First-principles data

* Zr2PbC [P63/mmc]: PBEsol calculated bandgap 0.00 eV
* RbAsS3 [Immm]: PBEsol+D3(BJ) calculated bandgap 1.42 eV
* La2Co2Ge [R-3m]: HSE06 calculated bandgap 0.00 eV
* SnZrO3 [Amm2], under biaxial strain of +0.5% in the (010) plane: HSE06 calculated bandgap 2.93 eV
* Sc2AlSi2 [Immm]: LDA (VWN) calculated bandgap 0.00 eV
* Ta4SnC2As [P-6m2]: AM05 calculated bandgap 0.00 eV
* Tl2PdF3I [Amm2]: LDA calculated bandgap 0.63 eV
* SiGe4C3 [I-42m], +4.5% biaxial strain in the (100) plane, other dimensions held: HSE06 calculated bandgap 0.87 eV
* BaS [P63/mmc]: SCAN0 calculated bandgap 3.71 eV [experimental value: BaS (rock salt, Fm-3m): band gap = 3.78 eV (indirect)]
* BaCaPb [Pnma], at 2 GPa: HSE06 calculated bandgap 0.57 eV
* HfAuZn4 [P6/mmm], -2.4% axial strain along [0001] at fixed cross-section: HSE06 calculated bandgap 0.00 eV
* AuNiSn [P-62m], under biaxial strain of +1.6% in the (11-20) plane: HSE06 calculated bandgap 0.00 eV
* Zr5In2Pb [I4/mmm]: r2SCAN calculated bandgap 0.00 eV
* hexagonal BN: HSE06@PBE calculated bandgap 4.82 eV [experimental value: band gap = 6.4 eV (hexagonal, approximate)]
* C9H5N [P-1], under biaxial strain of -0.75% in the (001) plane: rVV10 calculated bandgap 2.75 eV
* Hf3Zr2SSe9 [P3m1]: r²SCAN+rVV10 calculated bandgap 0.63 eV